| Compound | Space group | Method | Result |
|---|---|---|---|
| rhombohedral Ba2Pd6InB | R-3m, no. 166 | DFT-r2SCAN | number of electrons in occupied 5p states per In atom 2.3; occupied In 5p band center relative to the Fermi level -2.51 eV; number of electrons in occupied 2p states per B atom 2.5; occupied B 2p band center relative to the Fermi level -4.17 eV |
| tetragonal Mg5NiPt4 | P4/mmm, no. 123 | DFT-r2SCAN | number of electrons in occupied 3d states per Ni atom 9.1; occupied Ni 3d band center relative to the Fermi level -1.55 eV; number of electrons in occupied 5d states per Pt atom 9.4; occupied Pt 5d band center relative to the Fermi level -3.33 eV |
| RbNbO3 | P4mm | DFT-r2SCAN | number of electrons in occupied 4p states per Rb atom 5.9; occupied Rb 4p band center relative to the valence band maximum -9.41 eV; number of electrons in occupied 4d states per Nb atom 2.6; occupied Nb 4d band center relative to the valence band maximum -4.03 eV; number of electrons in occupied 2p states per O atom 4.9; occupied O 2p band center relative to the valence band maximum -2.75 eV |
| tetragonal Ba2Pd3AgGe4 | P-4m2, no. 115 | DFT-r2SCAN | number of electrons in occupied 5p states per Ba atom 6.0; occupied Ba 5p band center relative to the Fermi level -13.18 eV; number of electrons in occupied 4d states per Pd atom 9.3; occupied Pd 4d band center relative to the Fermi level -3.23 eV; number of electrons in occupied 4d states per Ag atom 9.7; occupied Ag 4d band center relative to the Fermi level -5.24 eV |
| tetragonal W2AlGe3 | P4mm, no. 99 | DFT-r2SCAN | number of electrons in occupied 4p states per Ge atom 2.7; occupied Ge 4p band center relative to the Fermi level -4.14 eV |
| monoclinic Ni2ZrTe3 | P21/m, no. 11 | r2SCAN+rVV10 | number of electrons in occupied 3d states per Ni atom 8.9; occupied Ni 3d band center relative to the Fermi level -1.88 eV; number of electrons in occupied 4d states per Zr atom 3.1; occupied Zr 4d band center relative to the Fermi level -2.60 eV; number of electrons in occupied 5s states per Te atom 1.8; occupied Te 5s band center relative to the Fermi level -11.54 eV |
| triclinic Ba2MgMo4O10(SeO3)4 | P1, no. 1 | r2SCAN+U | number of electrons in occupied 5p states per Ba atom 5.9; occupied Ba 5p band center relative to the valence band maximum -11.67 eV; number of electrons in occupied 4d states per Mo atom 3.4; occupied Mo 4d band center relative to the valence band maximum -4.93 eV; number of electrons in occupied 4p states per Se atom 2.0; occupied Se 4p band center relative to the valence band maximum -6.07 eV |
| rhombohedral NbRuTe | R-3m, no. 166 | r2SCAN+rVV10 | number of electrons in occupied 5p states per Te atom 4.2; occupied Te 5p band center relative to the Fermi level -3.69 eV |